DFT results

compound  space group  case  theory  remark  result
zinc-blende InP  F-43m  vacancy of In next to a vacancy of P  HSE06  v_In(0) can rearrange into a lower defect; the host may rearrange around v_In(0); v_In can rearrange into a lower defect  association energy (energy released on pairing) for Fermi energy at the valence band edge 1.48 eV; association energy (energy released on pairing) for neutral pair from neutral constituents 2.98 eV
wolframite-type ScTaO4  P2/c  Ta on Sc's site  DD-RSH-CAM  -  zero-phonon line for hole capture in charge state +1 5.12 eV; relaxation energy for hole capture in charge state +1 1.02 eV; ⟨ħω⟩ (h⁺ capture, initial q = +1) 92 meV; Huang–Rhys factor S (lower bound, hole capture, q = +1) 11.1; classical barrier for nonradiative hole capture in charge state +1 4.14 eV; luminescence peak if a centre of charge +1 captures a hole radiatively 4.11 eV
Ta2V0.25Mg0.75O6  P42/mnm  random alloy  r2SCAN+U  -  E_form -3.18 eV/atom
Bi6 O12 Te1  R-3  electron self-trapping  r2SCAN+rVV10  -  stabilisation energy of the self-trapped state 0.57 eV; energy level below the conduction band minimum 1.64 eV; distortion energy E_dist 1.07 eV
Al2 O1 Sc6(111) slab  Fm-3m  half a layer of O termination above Sc3Al  r2SCAN  -  half the trace of the surface stress tensor (tensile positive) 0.2 N/m
Ba2VN3  Cmce  (001) surface, ending in N over Ba  r2SCAN  -  E_surf 0.79 J/m^2
lithium niobate-type MgTiO3  -  substitutional nitrogen on the oxygen site, under the most favorable growth conditions for the defect  r2SCAN with HSE06 band edges  -  defect formation energy with EF halfway between the VBM and CBM 2.38 eV
ε-InSe  -  neutral indium vacancy, Wyckoff site 2h, x = 1/3, y = 2/3, z = 0.42, In-rich growth  r2SCAN+rVV10  -  unrelaxed E_form 3.96 eV
monoclinic HfO2  P21/c  substitutional calcium on the hafnium site complexed with substitutional scandium on the hafnium site  HSE06  the host may rearrange around Ca_Hf–Sc_Hf(-1)  metastable trap level Et − Ev (2-/-) 1.87 eV; metastable trap depth Ec − Et (2-/-) 3.81 eV
YMgInS4  Imma  N on S's site, site 8i at 0.24 0.25 0.01, in the growth that favours it most  r2SCAN with HSE06 band edges  further charges may be stable  charge-state +3 formation energy (EF at the VB maximum) 1.27 eV; charge-state +2 formation energy (EF at the VB maximum) 1.92 eV; charge-state +1 formation energy (EF at the VB maximum) 2.77 eV; charge-state -1 formation energy (EF at the VB maximum) 3.65 eV
Al1 N1  -  substitutional carbon on the aluminum site  HSE06  -  free-to-bound emission linewidth at 300 K (hole capture in charge state 0) 0.81 eV
ordered In0.75Al0.25Sb(101) slab  I-42m  half a layer of In termination above Sb  r2SCAN+rVV10  -  half the trace of the surface stress tensor (tensile positive) 1.7 N/m